Within r2SCAN meta-GGA, BaLa2O4 (space group P21/m) is found to have a calculated smallest valence-to-conduction band separation at the same k-point of 3.77 eV. Within r2SCAN meta-GGA, K2Ga2GeAs4 (space group Ibam) is found to have a calculated smallest valence-to-conduction band separation at the same k-point of 0.91 eV. triclinic OsSi4As4 (space group P1) was studied in HSE06 hybrid DFT, where its calculated smallest valence-to-conduction band separation at the same k-point equals 2.29 eV. monoclinic Lu4O5S (space group C2/m) was studied in r2SCAN meta-GGA, where its calculated smallest valence-to-conduction band separation at the same k-point equals 3.72 eV.